## LaPtPb2Si in I4mm, -2.4% uniaxial strain along [110]
r2SCAN meta-GGA results
density of states within about 0.2 eV of the Fermi energy: 0.287 states/eV per atom
E(ε) − E(0): 3.572 meV/atom
uniaxial tensile stress (negative in compression): -2.007 GPa

## Zr3NiO in Cmcm, -3% biaxial strain in the (001) plane
r2SCAN-L results
density of states within about 0.2 eV of the Fermi energy: 0.642 states/eV per atom

## tetragonal MgLa2Cu3Al4 in P-4m2, biaxial ε∥ = -3.6%, (100) plane
DFT-LDA results
density of states within about 0.2 eV of the Fermi energy: 0.656 states/eV per atom

## MoRh in P4/mmm
PBEsol+SOC results
density of states within about 0.2 eV of the Fermi energy: 0.537 states/eV per atom
Fermi-surface average of vF: 7.044 10⁵ m/s

## MgLa4Ag2Zn in R-3m, +0.5% uniaxial strain along [0001]
v2-sregTM results
density of states within about 0.2 eV of the Fermi energy: 1.179 states/eV per atom

## Ga5N2PAs2 in R3m
rSCAN results
density of states within about 0.2 eV of the Fermi energy: 0.053 states/eV per atom

## orthorhombic AuSi4 in Ccce
r2SCAN meta-GGA results
remark: doubtful: the k-mesh, or the interpolation on it, may be too coarse
density of states within about 0.2 eV of the Fermi energy: 0.376 states/eV per atom

## orthorhombic BaCuSO in Pmmm, uniaxially strained by -0.75% along [001]
HSE03+SOC results
density of states within about 0.2 eV of the Fermi energy: 0.237 states/eV per atom
Fermi-surface average of vF: 6.410 10⁵ m/s
E(ε) − E(0): 0.191 meV/atom
uniaxial tensile stress (negative in compression): -0.350 GPa

## trigonal Y3Zn2Ga in P-3m1, biaxial ε∥ = +0.8%, (0001) plane
HSEsol results
density of states within about 0.2 eV of the Fermi energy: 0.601 states/eV per atom
E(ε) − E(0): 1.575 meV/atom
average in-plane stress (σxx + σyy)/2 (tensile > 0): 1.313 GPa

## HfTi2Cr2N5 in R3m, -1.2% biaxial strain in the (10-10) plane
DFT (PBEsol) results
density of states within about 0.2 eV of the Fermi energy: 0.358 states/eV per atom
spin polarization P close to the Fermi level: -13.98 %
largest local magnetic moment (spin contribution): 1.905 μB
E(ε) − E(0): 4.559 meV/atom
average in-plane stress (σxx + σyy)/2 (tensile > 0): -6.567 GPa

## hexagonal RhRu7 in P-6m2, external pressure of 10 GPa
TPSS results
density of states within about 0.2 eV of the Fermi energy: 1.381 states/eV per atom

## rhombohedral Ti3Mo2 in R-3m
HSE06 hybrid DFT results
density of states within about 0.2 eV of the Fermi energy: 0.720 states/eV per atom